Computed values

GW (G₀W₀@PBE) run on t-hafnium dioxide, +2% [001] uniaxial strain, lateral dimensions fixed finished: computed energy band gap = 6.18 eV [expt.: unstrained HfO2 (amorphous): band gap = 5.7 eV (electron energy loss spectroscopy)]
rev-vdW-DF2 run on In3Ga2AlN6 in Cm finished: atomic volume = 13.7 Å³/atom